First-principles data

Q: What does RPBE give for interstitial N at the coincidence interface of B20 CoSi(001) with bcc Ta(110) (solute coverage 1 atom per 1.15 nm², 6:15 coincidence cell, 1° rotation, Ta strained 2.7% and -3.2%) (remark: the same calculation in r2SCAN missed its lab check; an idealized interface, with no sites tried inside the Ta; the interface was relaxed in a higher electronic state; the host has moments that may be an artifact; the conductor would break within itself first)?
A: The Rice-Wang change in work of separation per solute atom, solute on the Ta fracture surface (negative if embrittling) is -0.88 eV.